Simulation summary

| formula | space group | method | remark | result |
|---|---|---|---|---|
| HfMgO3 | C2/m, #12 | PBEsol | doubtful | hole conductivity effective mass (directional harmonic mean) 2.117 m_e |
| Ga6N5As | P31m, #157 | r2SCAN | - | hole conductivity effective mass (directional harmonic mean) 0.393 m_e |
| InB4PAs4 | I-4, #82 | PBEsol | - | hole conductivity effective mass (directional harmonic mean) 0.281 m_e; G_VRH 91.37 GPa; Young's modulus (Voigt–Reuss–Hill average) 217.8 GPa; elastic stiffness c11 221.8 GPa; elastic stiffness c12 58.29 GPa; elastic stiffness c13 69.43 GPa |
| CaBePH | P3m1 | PBEsol | - | hole conductivity effective mass (directional harmonic mean) 0.356 m_e; G_VRH 62.43 GPa; Young's modulus (Voigt–Reuss–Hill average) 146.4 GPa; elastic stiffness c11 193.2 GPa; elastic stiffness c12 45.02 GPa |
| RbTaOIBr3 | P1 | r²SCAN+D3(BJ) | doubtful | hole conductivity effective mass (directional harmonic mean) 1.149 m_e |
| ScBaS2F | P4/mmm, #123 | PBEsol | - | hole conductivity effective mass (directional harmonic mean) 0.493 m_e; G_VRH 47.54 GPa; Young's modulus (Voigt–Reuss–Hill average) 118.2 GPa; elastic stiffness c11 151.9 GPa; elastic stiffness c12 39.48 GPa |
| Fr2AsOCl3F2 | Cm, #8 | PBEsol | doubtful | hole conductivity effective mass (directional harmonic mean) 4.947 m_e |
| HgNaCsSe2 | I-4m2, #119 | vdW-DF-C09 | - | hole conductivity effective mass (directional harmonic mean) 0.257 m_e; G_VRH 13.77 GPa; Young's modulus (Voigt–Reuss–Hill average) 34.54 GPa; elastic stiffness c11 49.52 GPa; elastic stiffness c12 15.55 GPa |
| Ca2Si3O8 | C2/m, #12 | r2SCAN | doubtful | hole conductivity effective mass (directional harmonic mean) 2.394 m_e |
| AsSeCl | R3m, #160 | rev-vdW-DF2 | - | hole conductivity effective mass (directional harmonic mean) 0.763 m_e; G_VRH 15.98 GPa; Young's modulus (Voigt–Reuss–Hill average) 40.72 GPa; elastic stiffness c11 80.33 GPa; elastic stiffness c12 25.16 GPa |
| Au3FrS2 | P-3m1, #164 | r²SCAN+SOC | - | hole conductivity effective mass (directional harmonic mean) 0.614 m_e |
| BiAgLi2F6 | R3, #146 | PBEsol+D3(BJ) | doubtful | hole conductivity effective mass (directional harmonic mean) 5.853 m_e |
| CsAsSTe | R3m, #160 | r2SCAN | doubtful | hole conductivity effective mass (directional harmonic mean) 0.523 m_e |
| Hg2Pb5S6Se | Imm2, #44 | PBEsol | - | hole conductivity effective mass (directional harmonic mean) 0.828 m_e |
| BiHgNaF6 | P3, #143 | PBEsol | - | hole conductivity effective mass (directional harmonic mean) 2.056 m_e; G_VRH 28.20 GPa; Young's modulus (Voigt–Reuss–Hill average) 75.94 GPa; elastic stiffness c11 118.9 GPa; elastic stiffness c12 59.70 GPa |
| In5AgS8 | P-42m, #111 | PBEsol | - | hole conductivity effective mass (directional harmonic mean) 1.177 m_e; G_VRH 15.26 GPa; Young's modulus (Voigt–Reuss–Hill average) 39.01 GPa; elastic stiffness c11 45.44 GPa; elastic stiffness c12 31.79 GPa |